First-principles data

rev-vdW-DF2//r2SCAN+rVV10 gives the reaction Ru(tmm)(CO)3 → Ru(tmm)(CO)2* + CO (Ru(tmm)(CO)3 = tricarbonyl(trimethylenemethane)ruthenium) at a full inhibitor layer of pivalic acid (bound by tBuCOOH + OH* → C5H9O2* + H2O; 0.7 per nm²) on methylated amorphous SiO2 (a model of SiOCH), with 2.8 Si-CH3 and 1.4 OH per nm² (1.45 nm² cell) (remark: not checked against measurements; a spectator ligand has slipped on or left its metal; from a constrained structure, not a true saddle; one patch of a glass that a learned potential made; the constraint may raise the top; the slab may have a lower form; the true top may be higher) a transition-state energy referenced to the reactants at infinite separation of 1.97 eV, an Ea from the adsorbed state of 2.46 eV and an inhibitor-induced shift in transition-state energy (inhibited minus uninhibited surface, each at its best site) of 0.76 eV.

rev-vdW-DF2//r2SCAN+rVV10 predicts that the reaction Hf(OtBu)4 → Hf(OtBu)3* + OtBu* (Hf(OtBu)4 = tetrakis(tert-butoxo)hafnium) at a full inhibitor layer of butanethiol (bound by BuSH → C4H9S* + ½ H2; 5.7 per nm²), less one molecule per cell, on bare Ru(0001) (1.57 nm² cell) (remark: not checked against measurements; from a constrained structure, not a true saddle; the inhibitors move aside, over an unknown barrier) has a transition-state energy referenced to the reactants at infinite separation of 6.39 eV, an Ea from the adsorbed state of 7.11 eV and an inhibitor-induced shift in transition-state energy (inhibited minus uninhibited surface, each at its best site) of 8.05 eV.

rev-vdW-DF2//r2SCAN+rVV10 gives the reaction [C2H3O2]* + Hf(OiPr)4 → OiPr* + [C2H3O2]Hf(OiPr)3 (Hf(OiPr)4 = tetraisopropoxohafnium) at a full inhibitor layer of acetic acid (bound by AcOH + NH2* → C2H3O2* + NH3; 4.3 per nm²) on non-crystalline Si3N4 with 4.3 surface NH2 and 4.3 surface NH per square nanometer (1.16 nm² of surface per supercell) (remark: not checked against measurements; its edge-sharing tetrahedra may be unusually reactive; one patch of a glass that a learned potential made; the slab has a lower form) a transition-state energy referenced to the reactants at infinite separation of 1.73 eV, a reaction energy to the adsorbed products, relative to the separated reactants of 0.13 eV and a reaction energy from the separated reactants to the separated products of -0.37 eV.